Simulation summary

α-quartz SiO2(10-10) with 7.6 vicinal silanols per nm², etch step (*O)3SiF + HF(g) + H2O(g) → (*O)2SiF2 + *OH + H2O(g) (HF breaking the Si-O back bond, with H2O as the proton's relay), 1.31 nm² cell; HSE06-D3(BJ)//r²SCAN+rVV10 (remark: not checked against measurements; a better way to the gas may need less; the reference surface relaxed to a lower form); E_des of the gaseous product 0.46 eV
Si(111):CH3 (one CH3 bound to each first-layer Si), etch step (*Si)3Si(CH3) + HF(g) + HF(g) → (*Si)2SiF(CH3) + *SiH + HF(g) (HF breaking the Si-Si back bond, with a second HF as the proton's relay), 1.15 nm² supercell; HSE06-D3(BJ)//r²SCAN+rVV10 with a ωB97M-V cluster correction (remark: not checked against measurements; a better way to the gas may need less); desorption energy of the gas-phase product 0.27 eV
H-terminated Ge(110) (one H per surface Ge atom), etch step (*Ge)(*GeH)2GeH + HBr(g) → (*Ge)(*GeH)2GeBr + H2(g) (HBr replacing H), 1.36 nm² supercell; rev-vdW-DF2//r²SCAN+rVV10 (remark: not checked against measurements; includes a rearrangement after desorption); desorption energy of the gas-phase product -0.60 eV
In-substituted GaN(0001) (one In at the closest equivalent top-layer position with no bond to the reaction site, surface otherwise H-covered), reaction NH3(g) + CH3* → NH2* + CH4(g) (exchange with a surface group; the molecule's H atom bonds to the surface group's C atom, and the rest of the molecule stays on the surface) at a surface Ga atom, θ_H = 0.75 ML, neighbouring Ga site occupied by H, cell area 1.05 nm²; rev-vdW-DF2//r²SCAN+rVV10 (remark: not checked against measurements; includes a rearrangement after desorption); product desorption energy -0.21 eV
β-Si3N4(0001), surface coverage 6.0 NH2 nm⁻² and 6.0 NH nm⁻², reaction N-H* + Mo(NtBu)2(NMe2)2 → N-Mo(NtBu)2(NMe2)* + HNMe2 (first ligand exchange), surface cell area 1.50 nm²; rev-vdW-DF2//r²SCAN+rVV10 (remark: not checked against measurements; includes a rearrangement after desorption); product desorption energy -0.27 eV
MgCl2(10-14), ligand transfer Cl* + Hacac → acac* + HCl, which hands acac to a top Mg atom (originally bonded to 5 Cl), 1.56 nm² cell; HSE06-D3(BJ)//r²SCAN+rVV10 (remark: not checked against measurements; includes a rearrangement after desorption); E_des of the gaseous product -0.33 eV
Nb(110) with 3.3 F per nm² on its terrace, etch step *NbF3 + *F → NbF4(g) (the Nb is an adatom, and takes F from the terrace), 1.23 nm² cell; RPBE//r²SCAN+rVV10 (remark: not checked against measurements; the open-shell product is less sure; the product is barely a minimum); E_des of the gaseous product 1.47 eV
Mo(110) with a terrace Cl density of 5.4 per nm², etch step *MoO2 + *Cl → MoO2Cl(g) (the Mo is an adatom, and takes Cl from the terrace), surface unit cell of 1.12 nm²; RPBE//r²SCAN+rVV10 (remark: not checked against measurements; the open-shell product is less sure; the product is barely a minimum); E_des of the gaseous product 2.57 eV
hydroxylated monoclinic HfO2(-111), with 2.3 terminal OH and 2.3 bridging OH per nm², reaction O-H* + HfCp(NMe2)3 → O-Hf(C5H5)(NMe2)2* + HNMe2 (first ligand exchange), 1.31 nm² cell; rev-vdW-DF2//r²SCAN+rVV10 (remark: not checked against measurements; includes a rearrangement after desorption; other bonds change too); product desorption energy -0.32 eV
fluorinated monoclinic ZrO2(-111) surface at a F coverage of 18.0 nm⁻², ligand transfer F* + BCl3 → Cl* + BFCl2, which hands Cl to a top Zr atom (originally bonded to 5 F and 3 O), surface unit cell of 1.33 nm²; rev-vdW-DF2//r²SCAN+rVV10 (remark: not checked against measurements; includes a rearrangement after desorption; the starting site has a lower form; the surface is metastable, as it has a lower form); E_des of the gaseous product -0.37 eV
otherwise clean Si(001) 2×1 surface with one substitutional As atom dimerised with the first atom, reaction H* + H* → H2(g) (recombinative desorption) at neighbouring atoms of two dimers in one row (Si-H and Si-H), surface cell area 2.36 nm²; r²SCAN+rVV10 (remark: not checked against measurements; a bare dimer is flat rather than buckled in some state; includes a rearrangement after desorption); product desorption energy -0.05 eV
Au(111) with a terrace F density of 7.7 per nm², etch step *AuF + *F → AuF2(g) (the Au is an adatom, and takes F from the terrace), surface unit cell of 1.16 nm²; r²SCAN+rVV10 (remark: not checked against measurements; the open-shell product is less sure); E_des of the gaseous product 2.20 eV; desorption energy of the gaseous product from its lowest adsorbed form found 2.28 eV
amorphous Al2O3 with 7.2 F per nm², etch step *AlF2 + *O + HF(g) + H2O(g) → *AlF2-F + *O-H + H2O(g) (HF splitting its H-F bond over AlF2 and O, with H2O as the proton's relay), at a site with one Al that starts bonded to F at 1.65, F at 1.72, O at 1.79 and O at 1.82 Å, 1.11 nm² cell; r²SCAN+rVV10 (remark: not checked against measurements; a better way to the gas may need less; one patch of a glass that a learned potential made; one site of one small amorphous model; other bonds change too; the surface is metastable, as it has a lower form); desorption energy of the gas-phase product 1.16 eV
β-ZrF4(100) plus one ZrF4 formula unit, ligand transfer F* + Hhfac → hfac* + HF, which hands hfac to the added Zr atom (originally bonded to 6 F), surface unit cell of 1.54 nm²; HSE06-D3(BJ)//r²SCAN+rVV10 (remark: not checked against measurements; includes a rearrangement after desorption); E_des of the gaseous product -0.45 eV
fluorinated anatase TiO2(101), with 10.3 F per nm², ligand transfer F* + SiCl2(CH3)2 → Cl* + SiFCl(CH3)2, which hands Cl to a top Ti atom (originally bonded to 4 O and 2 F), 1.16 nm² cell; r²SCAN+rVV10 (remark: not checked against measurements; includes a rearrangement after desorption); E_des of the gaseous product -0.38 eV
amorphous InGaZnO4 with an OH coverage of 6.9 nm⁻², etch step *In + *OH + HI(g) → *In-I + H2O(g) (HI turning OH into H2O, with its I going to In), surface unit cell of 1.16 nm²; ωB97M-V//r²SCAN+rVV10 (remark: not checked against measurements; a better way to the gas may need less; one patch of a glass that a learned potential made; the surface is metastable, as it has a lower form); E_des of the gaseous product 0.47 eV
Co(0001) with a terrace I density of 4.8 per nm², etch step *CoI + *I → CoI2(g) (the Co is an adatom, and takes I from the terrace), surface unit cell of 0.84 nm²; r²SCAN+rVV10 (remark: not checked against measurements; other bonds change too; the open-shell product is less sure); E_des of the gaseous product 2.98 eV; desorption energy of the gaseous product from its lowest adsorbed form found 3.23 eV
amorphous Ta2O5 with 4.7 OH/nm², reaction O-H* + AlEt3 → O-AlEt2* + C2H6 (first ligand exchange), surface cell area 1.27 nm²; rev-vdW-DF2//r²SCAN+rVV10 (remark: not checked against measurements; includes a rearrangement after desorption; one patch of a glass that a learned potential made); product desorption energy -0.55 eV
Cl-terminated Si(001)-(2×1), reaction Si2H6(g) + Cl* → SiH3* + SiH3Cl(g) (exchange with a surface group; the two bonds swap partners) at a surface Ge atom next to Si, surface cell area 2.36 nm²; RPBE//r²SCAN+rVV10 (remark: not checked against measurements; includes a rearrangement after desorption); product desorption energy -1.18 eV
tetragonal SrTiO3(001) exposing a bare SrO surface plane, etch step *OH + *OH → *O + H2O(g) (H2O forming from OH and a neighbouring OH; once the site has reacted with 2 HF), surface unit cell of 1.21 nm²; ωB97M-V//r²SCAN+rVV10 (remark: not checked against measurements; a better way to the gas may need less); E_des of the gaseous product 1.08 eV
hydroxylated beta-Ga2O3 (010) surface with 5.8 terminal and 5.8 bridging OH groups per square nanometre, reaction O-H* + Sn(tBu)(NMe2)3 → O-Sn(tBu)(NMe2)2* + HNMe2 (first ligand exchange), surface cell area 1.37 nm²; rev-vdW-DF2//r²SCAN+rVV10 (remark: not checked against measurements; includes a rearrangement after desorption; other bonds change too); product desorption energy 0.02 eV
AlN(0001) with a mixed 3:1 NH2:NH3 termination covering all outermost Al atoms, etch step *Al + *NH2 + HF(g) → *Al-F + NH3(g) (HF turning NH2 into NH3), 1.00 nm² supercell; RPBE//r²SCAN+rVV10 (remark: not checked against measurements; includes a rearrangement after desorption; the polar slab has an unscreened field); desorption energy of the gas-phase product -2.29 eV
Rh(111) with 4.0 F per nm² on its terrace, etch step *RhF2 + *F → RhF3(g) (the Rh is an adatom, and takes F from the terrace), 0.99 nm² cell; r²SCAN+rVV10 (remark: not checked against measurements; r2SCAN+rVV10's magnetism here may be an artefact; the open-shell product is less sure); E_des of the gaseous product 3.67 eV; desorption energy of the gaseous product from its lowest adsorbed form found 3.87 eV
hydroxylated rutile SnO2(110) with 4.7 terminal and 4.7 bridging OH groups per nm², reaction O-Sn(NMe2)3* + H2O → O-Sn(NMe2)2(OH)* + HNMe2 (co-reactant's ligand exchange; following O-H* + Sn(NMe2)4 → O-Sn(NMe2)3* + HNMe2; the grafted Sn is bonded to one O and one OH of the surface), surface cell area 1.29 nm²; HSE06-D3(BJ)//r²SCAN+rVV10 (remark: not checked against measurements; includes a rearrangement after desorption; other bonds change too; sensitive to the slab's thickness); product desorption energy -0.63 eV
otherwise H-covered 4H-SiC(0001), reaction CH3* + H* → CH4(g) (recombinative desorption) at two neighbouring top atoms (Si-CH3 and Si-H), 0.98 nm² cell; rev-vdW-DF2//r²SCAN+rVV10 (remark: not checked against measurements; includes a rearrangement after desorption); gaseous product desorption energy -0.02 eV
H-passivated GaN(0001), except at the reaction site, reaction NH3(g) + CH3* → NH2* + CH4(g) (exchange with a surface group; the molecule's H atom bonds to the surface group's C atom, and the rest of the molecule stays on the surface) at a surface Ga atom, θ_H = 0.75 ML, neighbouring Ga site occupied by H, cell area 1.05 nm²; ωB97M-V//r²SCAN+rVV10 (remark: not checked against measurements; includes a rearrangement after desorption); product desorption energy -0.02 eV